DFT results

an MFM capacitor at V = 0 (film: Pca21 Hf<sub>0.5</sub>Zr<sub>0.5</sub>O<sub>2</sub> (001), both electrodes: Mo (110)) (8 cation planes thick, ordered alloy, at +1% biaxial strain, bcc Mo strained to fit the film, abrupt single-domain model, polarization counted from cubic fluorite, at the interface that the polarization points away from) was studied in r2SCAN+rVV10 (remark: not checked against measurements), where its areal density of contacts from the film's O to the electrode's Mo equals 18.6 per nm², its shortest length of contacts from the film's O to the electrode's Mo equals 2.06 Å, its mean length of contacts from the film's O to the electrode's Mo equals 2.19 Å, its areal density of contacts from the film's Hf to the electrode's Mo equals 12.4 per nm², its shortest length of contacts from the film's Hf to the electrode's Mo equals 2.92 Å and its mean length of contacts from the film's Hf to the electrode's Mo equals 3.40 Å.